DFT results

The vacancy-vacancy pair (V_Si–V_Si) in Si (charge -1, spin 1/2, about Cs symmetry, nucleus: Si with 3 Si at 2.34 to 2.35 Å, 5.89 Å from the atom with the most spin) was studied in hybrid DFT (HSE06) (remark: the ground state is unsure; may not be the lowest state of this charge; may be spin-contaminated; not the lowest state that a search found; the isotropic part lacks core polarization), where its isotropic hyperfine constant a(²⁹Si) equals 319 MHz and its anisotropic ²⁹Si hyperfine constant b (A∥ = a + 2b) equals 49.0 MHz. The O-O pair (Oᵢ–Oᵢ) in β-Si₃N₄ (charge -1, spin 1/2, about C1 symmetry, nucleus: Si with 4 N at 1.72 to 1.74 Å, 2.61 Å from the atom with the most spin) was studied in DD-PBE0 on HSE06 geometries (remark: the isotropic part lacks core polarization), where its isotropic hyperfine constant a(²⁹Si) equals -54.8 MHz and its anisotropic ²⁹Si hyperfine constant b (A∥ = a + 2b) equals -5.03 MHz. Within DD-PBE0 on HSE06 geometries, the B-F pair (B_Si–F_O) in low quartz (SiO₂) (charge -1, spin 1/2, about C1 symmetry, nucleus: Si with 3 O at 1.65 Å, with the most spin) (remark: this charge is never the stable one; the isotropic part lacks core polarization) is found to have an isotropic hyperfine constant a(²⁹Si) of -1577 MHz and an anisotropic ²⁹Si hyperfine constant b (A∥ = a + 2b) of -57.6 MHz. Mn incorporated on the Si sublattice in 4H-SiC (4H polytype, charge -1, spin 2, on the quasi-cubic site of Si, about Cs symmetry, nucleus: Si with 4 C at 1.87 to 1.90 Å, 3.05 Å from the atom with the most spin) was studied in PBEsol on HSE06 geometries (remark: the isotropic part lacks core polarization), where its isotropic hyperfine constant a(²⁹Si) equals -7.21 MHz and its anisotropic ²⁹Si hyperfine constant b (A∥ = a + 2b) equals -0.80 MHz. The H interstitial in zinc-blende SiGe [F-43m] (an ordered alloy, charge 0, spin 1/2, about C3v symmetry, nucleus: Si with 4 Ge at 2.40 to 2.41 Å, 6.11 Å from the atom with the most spin, mean of 3 alike) was studied in hybrid DFT (HSE06) (remark: this charge is never the stable one; probably depends on the cell's size; sensitive to the k-mesh; the isotropic part lacks core polarization), where its isotropic hyperfine constant a(²⁹Si) equals -3.01 MHz and its anisotropic ²⁹Si hyperfine constant b (A∥ = a + 2b) equals -1.54 MHz. N on O's site next to interstitial H in Si2N2O [Cmc21] (charge -1, spin 1/2, about Cs symmetry, nucleus: Si with 4 N at 1.70 to 1.82 Å, with the most spin, mean of 2 alike) was studied in DD-PBE0 on HSE06 geometries (remark: this charge is never the stable one; the isotropic part lacks core polarization), where its isotropic hyperfine constant a(²⁹Si) equals -84.0 MHz and its anisotropic ²⁹Si hyperfine constant b (A∥ = a + 2b) equals -18.6 MHz.